[PBEsol (partly with r2SCAN force constants) + T-matrix and Boltzmann transport] 4H-SiC [#186], Er_{Si}, 4H polytype, quasi-cubic (k) Si site, charge -1, no free-carrier scattering, averaged over directions (remark: the same calculation in r2SCAN missed its lab check on dopants that give free carriers; the defect's scattering is probably a little low; from a small supercell, whose images affect the defect strongly): threshold defect concentration (lowering the lattice thermal conductivity at 300 K by 10%) = 1.5e+18 cm⁻³, threshold defect concentration (lowering the lattice thermal conductivity at 300 K by 50%) = 2.9e+19 cm⁻³